Calculated properties

formula, space group, case, theory, remark, net magnetic moment [μB/atom]
cubic Ba1 Cr1 Se3, #221, -, r²SCAN-L, not the ground state, 0.6
monoclinic C2 Cr1 Fe1 Na6 O14 Si2, #6, -, r²SCAN+rVV10, not the ground state, 0.3
rosiaite-type NiSb2O6, -, at 6 GPa, DFT-PBEsol, -, 0.2
NbMoPt6, P4/mmm, -1.5% biaxial strain in the (001) plane, DFT-PBEsol, -, 0.3
monoclinic F2 H4 Mn1 O2, #12, -, LDA+U, -, 0.6
orthorhombic Cu1 Mo1 O4, #63, uniaxial strain ε = +0.8% along [100], DFT-HSE06, -, 0.2
Fe5CoNi2, I4/mmm, -1% biaxial strain in the (001) plane, DFT-PBEsol, -, 1.9
hexagonal Al1 C3 Cr2 Ta2, #194, -0.5% (0001) biaxial strain, MGGAC, -, 0.4
tetragonal Co1 Si2 Ta1 Ti1, #119, -, DFT-PBEsol, -, 0.3
orthorhombic Co5 Hf1, #65, -, DFT-r2SCAN, -, 1.2
tetragonal Ba3 Cl2 O5 Tb2, #139, +2.4% (110) biaxial strain, DFT-r2SCAN, -, 1.0
orthorhombic Fe3 Ni6 Pd1 Pt2, #25, -, DFT-HSE06, -, 1.4
tetragonal Ge1 Mn4 Nb2 Si1, #123, -, PBEsol+SOC, -, 0.2
tetragonal Ga5 Ru1 U1, #123, uniaxial strain ε = +0.8% along [001], DFT-PBEsol, -, 0.0
Co2NiPd3, P3m1, on the lattice of Co2NiCu3, DFT (LDA), -, 0.8
Co2PtPd, P4/nmm, -, DFT-HSE06, -, 1.2
tetragonal Er1 Ir1 Si3, #107, "+1.6% uniaxial deformation along [001], cell otherwise fixed", DFT-r2SCAN, -, 0.5
TiCoCuZn, F-43m, -, GAM, -, 0.2
triclinic Fe1 Mn5 Ni8 Pt2, #2, -2% (001) biaxial strain, HSEsol, -, 1.8
tetragonal Np1 Pd2 Si2, #139, -, rMS-RPBEl, -, 0.0
orthorhombic Ag5 Ga1 Mn2, #55, -, DFT-PBEsol, not the ground state, 1.0
MnFePtNi5, Amm2, -, SCAN+rVV10, -, 1.4
hexagonal In1 O3 V1, #194, -, r²SCAN+rVV10, -, 0.4
cubic Be5 Fe1, #216, -, optB88-vdW+SOC, -, 0.2
orthorhombic Al3 Ga1 Mn1, #74, +1.5% (001) biaxial strain, DFT-PBEsol, -, 0.1
trigonal Ba1 Ir1 O6 Sc1, #149, -, revTPSS, -, 0.2
tetragonal Al1 Fe2 Zn1, #139, ferromagnetic configuration, DFT-r2SCAN, -, 1.2
CaMnF6, C2/m, -, DFT-r2SCAN, -, 0.4
rhombohedral Cr1 Mo3 N4, #166, -, DFT-r2SCAN, doubtful, 0.4
trigonal Ba3 Fe2 Ge1 O9, #164, -, M06-SX, -, 0.5
monoclinic Al1 O3 V1, #12, magnetic moments in a 120° spiral, DFT-PBEsol, -, 0.0
HfVSn2S8, P3m1, spins alternating (10-10) planes, r²SCAN+D3(BJ), -, 0.0